First-principles data

Crystal	Symmetry	Case	Theory	Remark	Formation energy E_f [eV]
HfZr3S4Se4	No. 156	neutral V_{Se} center (next to 1 Hf and 2 Zr), 36-atom cell, from the pure elements	r2SCAN+D3(BJ)	-	3.35
V3W5	No. 123	neutral Vac_{W} center (next to 5 V and 9 W), 32-atom cell, V-rich	HSE	doubtful: it includes the strain energy of another functional's geometry	4.40
NaLiBa2H6	No. 123	neutral V_{Na} center, 40-atom cell, from the pure elements	SG4	-	2.53
W2Mo13	No. 2	neutral V_{Mo} center (site 5 of 7), 30-atom cell, Mo-rich	r²SCAN	-	3.32
LaCoIrGe2	I-4m2	neutral Co-on-Ge antisite, 25-atom cell, from the pure elements	GGA-PBEsol	-	1.75
Sc3Si5	No. 1	neutral V_{Sc} center (8-fold site), 32-atom cell, Si-rich	GGA-PBEsol	-	1.88
Ca4Ag3Ge	No. 166	neutral B_{i} center, 32-atom cell, from the pure elements	r²SCAN	-	1.86
Pd3Au4Cu	No. 12	neutral V_{Au} center (next to 4 Au, 3 Cu and 5 Pd), 32-atom cell, from the pure elements	HSE	doubtful: it includes the strain energy of another functional's geometry	1.32
MgSc3O	Pm-3m	neutral Sc vacancy, 40-atom cell, from the pure elements	GGA-PBEsol	-	1.91
Au3Cu5Sn8	No. 164	neutral V_{Sn} center (site 4 of 4), 48-atom cell, from the pure elements	SG4	doubtful: it includes the strain energy of another functional's geometry	1.82
Mg2OS	No. 59	neutral H_{i} center, 32-atom cell, from the pure elements	HSE	doubtful: it includes the strain energy of another functional's geometry	3.87
ZrO2	C2/m	neutral Zr vacancy (site 2 of 2), 36-atom cell, O-rich	r2SCAN+D3(BJ)	-	6.70
CaZnSbH	No. 156	neutral V_{Zn} center, 36-atom cell, from the pure elements	GGA-PBEsol	-	1.71
ordered Sn0.125Ge0.875	No. 12	neutral V_{Ge} center (site 5 of 5), 32-atom cell, Ge-rich	r²SCAN	doubtful: a label or description may not fit the structure that was computed	2.15
Zn3In2Ge3N8	No. 35	neutral V_{In} center (site 2 of 2), 32-atom cell, from the pure elements	HSE	doubtful: it includes the strain energy of another functional's geometry	5.05
PtPd6Au2	C2/m	neutral Pd vacancy (next to 1 Au, 8 Pd and 3 Pt), 36-atom cell, from the pure elements	r2SCAN+rVV10	-	1.35